First-principles data

PbI2, 2D slab
functional: PBE+D3(BJ)
IP: 6.31 eV

InGaS2, 2D slab, 2L, θ = 0°, S aligned over a deeper S atom
functional: HSE06+D3(BJ)
remark: doubtful
IP: 6.17 eV

WSSe, 2D slab
functional: HSE06 hybrid DFT
remark: doubtful
IP: 5.48 eV

SnS2, 2D slab, 2L, θ = 0°, S aligned over a deeper S atom
functional: DFT-LDA
IP: 6.90 eV

WSeTe, sheet, two layers, parallel, Te over a hollow
functional: vdW-DF
remark: doubtful
IP: 5.59 eV

PbSe, 2D slab, double layer, 180° relative rotation, Pb facing a hollow of the other layer
functional: HSE06 hybrid DFT
remark: doubtful
IP: 6.32 eV

Sb2Se2Te, 2D slab, double layer, interlayer rotation 180°, Se–Se eclipsed across the interface
functional: PBE+D3(BJ)
IP: 5.24 eV

GaSe, 2D slab, double layer, interlayer rotation 180°, Se–Se eclipsed across the interface
functional: r2SCAN+D3(BJ)
IP: 5.83 eV